Calculated properties

| crystal | system | theory | remark | electron-impact total ionization cross section (TICS) at 100 eV [Å²] | electron-impact total ionization cross section (TICS) at 200 eV [Å²] | electron-impact total ionization cross section (TICS) at 500 eV [Å²] | electron-impact total ionization cross section (TICS) at 1000 eV [Å²] |
|---|---|---|---|---|---|---|---|
| gaseous GeF4(thf) | name: tetrafluoro(tetrahydrofuran)germanium | binary-encounter-Bethe (BEB) theory on G0W0 levels//ωB97X-D3(BJ) | not checked against measurements | 18.6 | 16.0 | 10.1 | 6.28 |
| gaseous SiMeBr3 | name: tribromo(methyl)silane | binary-encounter-Bethe (BEB) theory on G0W0 levels//ωB97X-D3(BJ) | not checked against measurements | 17.4 | 13.0 | 7.29 | 4.33 |
| gaseous AlCl2(hfac) | name: dichloro(hexafluoroacetylacetonato)aluminium | binary-encounter-Bethe (BEB) theory on G0W0 levels//ωB97X-D3(BJ) | not checked against measurements | 25.5 | 22.0 | 13.8 | 8.63 |
| gaseous BBr2(SH) | name: dibromo(sulfanyl)borane | binary-encounter-Bethe (BEB) theory on G0W0 levels//ωB97X-D3(BJ) | not checked against measurements | 13.2 | 9.88 | 5.52 | 3.28 |
| gaseous WCl4(OiPr)2 | name: tetrachlorodiisopropoxotungsten | binary-encounter-Bethe (BEB) theory on Hartree-Fock orbitals with an ωB97M-V threshold | not checked against measurements | 32.8 | 26.4 | 15.6 | 9.47 |
| gaseous SeO2(OH) | name: hydroxodioxoselenium | binary-encounter-Bethe (BEB) theory on G0W0 levels//ωB97X-D3(BJ) | not checked against measurements | 8.24 | 7.01 | 4.34 | 2.69 |
| gaseous HfCl3(OtBu) | name: (tert-butoxo)trichlorohafnium | binary-encounter-Bethe (BEB) theory on G0W0 levels//ωB97X-D3(BJ) | not checked against measurements | 26.0 | 20.5 | 12.0 | 7.24 |
| gaseous B(SiH3)Cl2 | name: dichloro(silyl)borane | binary-encounter-Bethe (BEB) theory on G0W0 levels//ωB97X-D3(BJ) | not checked against measurements | 12.3 | 9.30 | 5.25 | 3.13 |